| Formula | Symmetry | Case | Method | Result |
|---|---|---|---|---|
| silver scandium sulfide AgScS2 | P3121 | NM calculation | r2SCAN | density 4.54 g/cm3 |
| Na3PO2S2 (sodium phosphorodithioate) | Cm | - | r2SCAN+rVV10 | density 2.23 g/cm3; cohesive energy per atom 4.07 eV per atom |
| lithium strontium technetium hydride LiSr2TcH6 | Fm-3m | - | r2SCAN+rVV10 | density 4.32 g/cm3; decomposition energy ΔEd (compound minus competing phases) -57 meV per atom; cohesive energy per atom 3.22 eV per atom |
| Na4BiH | Cmc21 | - | r2SCAN | density 3.50 g/cm3; decomposition energy ΔEd (compound minus competing phases) 22 meV per atom; cohesive energy per atom 1.90 eV per atom |
| Zr2SnN | P63/mmc | - | r2SCAN+rVV10 | density 7.63 g/cm3; decomposition energy ΔEd (compound minus competing phases) 49 meV per atom; cohesive energy per atom 6.34 eV per atom; total DOS at the Fermi energy 0.41 per eV per atom |
| calcium copper sulfide CaCu2S2 | P-3m1 | - | r2SCAN+rVV10 | density 4.55 g/cm3; decomposition energy ΔEd (compound minus competing phases) 16 meV per atom; cohesive energy per atom 4.44 eV per atom |
| scandium aluminum telluride ScAl2Te4 | R-3m | - | PBEsol | density 4.80 g/cm3; total DOS at the Fermi energy 0.43 per eV per atom |
| calcium iridium zinc hydride CaIrZnH6 | F-43m | - | r2SCAN | density 5.82 g/cm3; decomposition energy ΔEd (compound minus competing phases) 187 meV per atom; cohesive energy per atom 3.01 eV per atom; total DOS at the Fermi energy 0.11 per eV per atom |